Formula	Symmetry	Case	Functional	Result
HfMoN2(11-20) surface	P-6m2	d_slab = 4.4 Å	r²SCAN	avg. NN distance rNN 2.098 Å; film thickness t from the outermost nuclear positions 2.966 Å; closest atom–atom distance 2.038 Å
Hf2Al3(100) surface	Fdd2	d_slab = 4.7 Å	r²SCAN	avg. NN distance rNN 2.804 Å; film thickness t from the outermost nuclear positions 3.281 Å; closest atom–atom distance 2.778 Å
Al3PAs2	P3m1	(11-20) surface, 6.0 Å film	PBE	avg. NN distance rNN 2.409 Å; film thickness t from the outermost nuclear positions 4.531 Å; closest atom–atom distance 2.335 Å
Li2SiO3(110) surface	Cmc21	d_slab = 4.7 Å	r²SCAN	avg. NN distance rNN 1.684 Å; film thickness t from the outermost nuclear positions 4.742 Å; closest atom–atom distance 1.573 Å
KCaCO3F	-	(11-20) film, about 8 Å thick, with S for the outermost O	PBEsol	avg. NN distance rNN 1.804 Å; vertical distance between the top and bottom atoms 8.235 Å; shortest interatomic distance between a substituted site and the remainder of the film 1.714 Å
CoZn(11-20) surface	P-6m2	d_slab = 5.1 Å	PBEsol	avg. NN distance rNN 2.360 Å; film thickness t from the outermost nuclear positions 4.102 Å; closest atom–atom distance 2.264 Å
NiS	Fm-3m	(001) surface, 4.7 Å film	PBEsol	avg. NN distance rNN 2.163 Å; film thickness t from the outermost nuclear positions 2.812 Å; closest atom–atom distance 2.163 Å
SiV2MoO10	P-4	nanosheet, number of layers: 1	PBE+D3(BJ)	avg. NN distance rNN 1.674 Å; vertical distance between the top and bottom atoms 6.083 Å; lattice parameter along the a axis 6.172 Å
ordered BiSbS1.5Te1.5	Cm	nanosheet, 2 monolayers	PBE+D3(BJ)	avg. NN distance rNN 2.820 Å; vertical distance between the top and bottom atoms 16.98 Å; average interlayer spacing 9.705 Å
ZrPtP2F2	Pm	sheet, 1 layer	PBE+D3(BJ)	avg. NN distance rNN 2.151 Å; vertical distance between the top and bottom atoms 4.405 Å
ordered Ge0.5Si0.5O2(100) surface	Pmn21	d_slab = 4.2 Å	PBEsol	avg. NN distance rNN 1.688 Å; film thickness t from the outermost nuclear positions 4.829 Å; closest atom–atom distance 1.527 Å
SrCaPt2Cd(010) surface	Imm2	d_slab = 8.8 Å	PBEsol	avg. NN distance rNN 2.769 Å; film thickness t from the outermost nuclear positions 7.864 Å; closest atom–atom distance 2.522 Å
ZrNbP(001) surface	Pnma	d_slab = 12.4 Å	PBEsol	avg. NN distance rNN 2.568 Å; film thickness t from the outermost nuclear positions 10.61 Å; closest atom–atom distance 2.505 Å
PdNiInSb	Pmn21	(100) surface, 3.6 Å film	r²SCAN	avg. NN distance rNN 2.480 Å; film thickness t from the outermost nuclear positions 2.982 Å; closest atom–atom distance 2.452 Å
hexagonal Pd2Ge	P-62m	(10-10) surface, 11.5 Å film	LDA	avg. NN distance rNN 2.460 Å; film thickness t from the outermost nuclear positions 9.785 Å; closest atom–atom distance 2.389 Å
dhcp Al(0001) surface	-	d_slab = 6.9 Å	r²SCAN	avg. NN distance rNN 2.822 Å; film thickness t from the outermost nuclear positions 4.611 Å; closest atom–atom distance 2.822 Å
TaNb2C3(10-10) surface	P-3m1	d_slab = 5.5 Å	PBE	avg. NN distance rNN 2.053 Å; film thickness t from the outermost nuclear positions 4.307 Å; closest atom–atom distance 2.027 Å
WFeCo2P2	Pmn21	(100) surface, 7.2 Å film	PBEsol	avg. NN distance rNN 2.229 Å; film thickness t from the outermost nuclear positions 5.677 Å; closest atom–atom distance 2.154 Å
Ti2CN	Pmmn	(010) surface, 6.4 Å film	PBEsol	avg. NN distance rNN 2.072 Å; film thickness t from the outermost nuclear positions 4.353 Å; closest atom–atom distance 2.003 Å
HfPdSi	Pnma	(001) surface, 3.8 Å film	PBE	avg. NN distance rNN 2.490 Å; film thickness t from the outermost nuclear positions 2.172 Å; closest atom–atom distance 2.389 Å
RuGe2(111) surface	Fm-3m	d_slab = 10.2 Å	PBEsol	avg. NN distance rNN 2.504 Å; film thickness t from the outermost nuclear positions 8.035 Å; closest atom–atom distance 2.499 Å
Nb3AsP2(010) surface	Imm2	d_slab = 10.1 Å	PBE	avg. NN distance rNN 2.497 Å; film thickness t from the outermost nuclear positions 8.865 Å; closest atom–atom distance 2.401 Å
ordered AgCl0.5Br0.5(11-20) surface	R-3m	d_slab = 3.9 Å	PBEsol	avg. NN distance rNN 2.513 Å; film thickness t from the outermost nuclear positions 3.263 Å; closest atom–atom distance 2.471 Å
Si2GeN4(010) surface	P21/m	d_slab = 5.9 Å	PBEsol	avg. NN distance rNN 1.692 Å; film thickness t from the outermost nuclear positions 4.954 Å; closest atom–atom distance 1.613 Å